Computed values

| Compound | Symmetry | System | Theory | Remark | Result |
|---|---|---|---|---|---|
| Ga3Ge2 | P2_1/m | - | DFT-r2SCAN | - | volume 21.2 Å³/atom |
| Ta10Cu9F60 | I4/m | - | r²SCAN+U | the magnetic order is undecided | largest atomic moment 0.83 μB; magnetisation 0.01 T; lead of parallel spins over the best other order 0.0 meV per magnetic atom |
| Be3BO4 | P-42m | - | DFT-HSE06 | - | calculated band gap 5.95 eV |
| GeSb4Se4 | P-3m1 | - | G₀W₀@HSE06 with spin-orbit coupling | - | inversion energy by G0W0 (negative if inverted) -0.67 eV; margin of the class by G0W0 0.66 eV |
| Zr2TiBi | I4/mcm | - | DFT-r2SCAN | - | largest atomic moment 0.92 μB; magnetisation 0.00 T; size of the spin polarisation at Fermi level 0.00 %; lead of parallel spins over the best other order -8 meV per magnetic atom |
| Gd2MgO4 | Pbam | - | DFT-r2SCAN | - | energy of formation -3.37 eV/atom |
| MgIrO4 | Pnc2 | - | DFT-r2SCAN | - | energy of formation -1.46 eV/atom |
| CsRbSc6In6N2O4F40 | P-1 | - | DFT-HSE06 | - | calculated band gap 5.62 eV |
| Ca2Sr3O5 | R-3m | - | DFT-r2SCAN | - | density 4.45 g/cm³; energy above competing phases 27 meV/atom; cohesive energy 5.42 eV/atom |
| ZrPdCoO6 | P2_1/c | - | r²SCAN+U | - | density 6.41 g/cm³; energy above competing phases 122 meV/atom |
| Mo16V3GaS32 | P-43m | - | a learned potential, on a structure that the potential relaxed and DFT didn't | - | volume by a learned potential, on a structure that it relaxed and DFT didn't 17.63 Å³ per atom; formation energy by a learned potential, on a structure that it relaxed and DFT didn't -0.862 eV per atom; energy above rivals by a learned potential, on a structure that it relaxed and DFT didn't 71 meV per atom |
| MnCa2BaPHF4 | R-3m | - | DFT-r2SCAN | - | gain of a spin spiral over the lowest collinear order 6.8 meV per magnetic atom; period of the spin spiral 11 Å; angle from collinear of the spiral's nearest spins that turn 69 °; twist of the spin spiral 339 ° per nm |
| ZrIBr | P31m | gap: HSE06, wavelength: 589, thickness: 500 | r²SCAN with independent particles and HSE06's gap, at long wavelengths | - | long-wave refractive index by independent particles 2.71; long-wave birefringence by independent particles 0.689 |
| Cu2SrO3 | Cmmm | - | DFT-r2SCAN | - | volume 13.2 Å³/atom |
| Co2YLuC2 | Pmmm | (0 1 2)-oriented surface | DFT-r2SCAN | - | surface energy 1.85 J/m2 |
| W2Y2O7 | C2 | - | r²SCAN+U | - | density 7.98 g/cm³; energy above competing phases 152 meV/atom |